Computed values

[r²SCAN] ZrAuCuZn (space group F-43m): volumetric mass density = 10.61 g cm⁻³, average nearest-neighbor distance = 2.767 angstrom, a-axis lattice constant = 6.391 angstrom, mean bond length between the Zr site and its 8 nearest neighbours = 2.767 angstrom
[r²SCAN] PbSi7 (space group Cmm2): volumetric mass density = 3.587 g cm⁻³, average nearest-neighbor distance = 2.393 angstrom, a-axis lattice constant = 3.935 angstrom, unit cell dimension b = 9.579 angstrom, cell parameter along the c axis = 9.917 angstrom, mean bond length between the Pb site and its 4 nearest neighbours = 2.649 angstrom
[r²SCAN] Ti3Ru4Ir (space group R-3m, No. 166): volumetric mass density = 10.72 g cm⁻³, average nearest-neighbor distance = 2.557 angstrom, a-axis lattice constant = 4.293 angstrom, cell parameter along the c axis = 21.54 angstrom, mean bond length between the Ir site and its 8 nearest neighbours = 2.715 angstrom
[PBEsol] Sr4As2O (space group I4mm): volumetric mass density = 4.589 g cm⁻³, average nearest-neighbor distance = 2.714 angstrom, a-axis lattice constant = 4.804 angstrom, cell parameter along the c axis = 16.19 angstrom, mean bond length between the As site and its 9 nearest neighbours = 3.325 angstrom
[r²SCAN] Zr3O4 (space group I4/mmm): volumetric mass density = 6.471 g cm⁻³, average nearest-neighbor distance = 2.207 angstrom, a-axis lattice constant = 4.441 angstrom, cell parameter along the c axis = 8.788 angstrom, mean bond length between the Zr site and its 6 nearest neighbours = 2.222 angstrom
[r²SCAN] AuHg2BSe4 (space group I-4, No. 82): volumetric mass density = 8.005 g cm⁻³, average nearest-neighbor distance = 2.301 angstrom, a-axis lattice constant = 5.830 angstrom, cell parameter along the c axis = 11.29 angstrom, mean bond length between the Au site and its 4 nearest neighbours = 2.593 angstrom
[r²SCAN] Sc2In2AlN5 (space group R3m): volumetric mass density = 6.140 g cm⁻³, average nearest-neighbor distance = 2.216 angstrom, a-axis lattice constant = 3.180 angstrom, cell parameter along the c axis = 38.59 angstrom, mean bond length between the In site and its 6 nearest neighbours = 2.303 angstrom
[r²SCAN] AgCu3Al2 (space group Cmmm, No. 65): volumetric mass density = 7.272 g cm⁻³, average nearest-neighbor distance = 2.605 angstrom, a-axis lattice constant = 3.833 angstrom, unit cell dimension b = 11.65 angstrom, cell parameter along the c axis = 3.605 angstrom, mean bond length between the Ag site and its 12 nearest neighbours = 2.688 angstrom